DFT results

Crystal; Symmetry; Case; measured; Theory; Remark; Result
CrRh2Pb; #139; -; -; TM; -; "density of states N(E) averaged over approximately EF ± 0.4 eV 0.563 states/eV per atom; largest local spin magnetic moment μ_spin 2.993 Bohr magnetons"
molybdenum mononitride; #139; constrained to the CrN lattice; -; WC; -; density of states N(E) averaged over approximately EF ± 0.4 eV 0.643 states/eV per atom
Cr2MoVN4; P3m1; P3m1 order with 4% unlike pairs; -; AM05; -; density of states N(E) averaged over approximately EF ± 0.4 eV 0.574 states/eV per atom
Mo2Co4PtGeSi4; #107; -; -; r2SCAN; -; "density of states N(E) averaged over approximately EF ± 0.4 eV 0.525 states/eV per atom; near-EF spin polarization 11.93 %; largest local spin magnetic moment μ_spin 0.867 Bohr magnetons"
orthorhombic MnCoSi; -; -1% strain applied along the [010] axis; unstrained MnCoSi (TiNiSi type, Pnma): ordered moment = 2.6 μB (for Mn); TM; -; "density of states N(E) averaged over approximately EF ± 0.4 eV 0.492 states/eV per atom; near-EF spin polarization -29.90 %; largest local spin magnetic moment μ_spin 3.087 Bohr magnetons"
WMo2Al8; #12; -; -; r2SCAN; -; density of states N(E) averaged over approximately EF ± 0.4 eV 0.167 states/eV per atom
ordered Hf0.5Zr0.5V2; #8; constrained to the ZrTaV4 lattice; -; HSE06; -; density of states N(E) averaged over approximately EF ± 0.4 eV 0.883 states/eV per atom
MnPd5As; #123; under biaxial strain of -1% in the (001) plane; -; PBEsol; not the ground state; "density of states N(E) averaged over approximately EF ± 0.4 eV 0.416 states/eV per atom; largest local spin magnetic moment μ_spin 3.954 Bohr magnetons; E_strained − E_unstrained 2.384 meV per atom; mean in-plane stress σ∥ (positive = tensile) -2.426 GPa"
CrPt12; #204; -; -; HSE06; not the ground state; "density of states N(E) averaged over approximately EF ± 0.4 eV 0.925 states/eV per atom; near-EF spin polarization 18.79 %; largest local spin magnetic moment μ_spin 2.895 Bohr magnetons"
Rb3NiO2; #136; NM calculation; -; PBEsol; -; "density of states N(E) averaged over approximately EF ± 0.4 eV 0.928 states/eV per atom; energy with respect to the ferromagnetically initialized state 202.1 meV per Ni atom"
CoPt6Fe5; Cmmm; -; -; OFR2; -; "density of states N(E) averaged over approximately EF ± 0.4 eV 0.677 states/eV per atom; near-EF spin polarization -39.67 %; largest local spin magnetic moment μ_spin 3.055 Bohr magnetons"
NpNi2Si2; I4/mmm; -; -; LDA; -; "density of states N(E) averaged over approximately EF ± 0.4 eV 1.727 states/eV per atom; largest local spin magnetic moment μ_spin 3.277 Bohr magnetons"
Nb7Ni; #166; -0.5% strain applied along the [11-20] axis; -; r2SCAN; -; "density of states N(E) averaged over approximately EF ± 0.4 eV 0.946 states/eV per atom; E_strained − E_unstrained 0.163 meV per atom; tension-positive uniaxial stress -0.623 GPa"
RuCo2Ni2Si10; #160; -; -; HSE06; -; density of states N(E) averaged over approximately EF ± 0.4 eV 0.211 states/eV per atom
La2NiSb; Pnma; +1% uniaxial strain along [001]; -; HSE06; -; "density of states N(E) averaged over approximately EF ± 0.4 eV 0.622 states/eV per atom; E_strained − E_unstrained 0.406 meV per atom; tension-positive uniaxial stress 0.481 GPa"
Pd3Pt3Si8; #10; -; -; PBEsol; -; density of states N(E) averaged over approximately EF ± 0.4 eV 0.332 states/eV per atom